First-principles data

Compound  Symmetry  System  Method  Remark  Result  experimental value
tetragonal Au4In2Mg  I4/mmm  -  HSE06 hybrid DFT  -  V/N 20.1 Å^3/atom  -
monoclinic AuCu3Pd6  C2  -  r2SCAN meta-GGA  -  ΔHf -0.08 eV per atom  -
tetragonal B2GaIr2  I4/mmm  -  RPA@r2SCAN  -  ΔHf -0.27 eV per atom  -
rhombohedral CdMg3S3Te  R3m  -  PET-OMat-S (machine-learned potential)  -  ΔHf -1.08 eV per atom  -
alpha-vanadium pentoxide  -  -  r2SCAN meta-GGA  doubtful: it includes the strain energy of another functional's geometry  ΔHf -2.44 eV per atom  formation enthalpy -2.31 eV/atom (298 K)
trigonal CdO6SeTi  P-31c  on the lattice of CdTiTeO6  r2SCAN meta-GGA  -  average nearest-neighbor distance 1.909 Å; average of the 6 shortest interatomic distances from the Se site 1.827 Å  -
monoclinic GeNb3Ni2Si3  Cm  -  DFT (PBEsol)  -  ΔHf -0.56 eV per atom  -
HfZr4C4As  I4/mmm  -  DFT-LDA  -  density of states within about 0.2 eV of the Fermi energy 0.209 states/eV per atom  -